## Ag1 Ba1 Si1 Zn2 in I4mm
WC results
volume: 20.9 Å³/atom

## CaTe in P63/mmc
r²SCAN results
lattice constant a: 4.454 Å
lattice constant c: 7.637 Å
density: 4.244 g/cm³
mean distance to the nearest neighbour: 3.203 Å
mean distance from Ca to its 6 nearest neighbours: 3.203 Å
experiment: CaTe (B1, Fm-3m): density = 4.33 g/cm³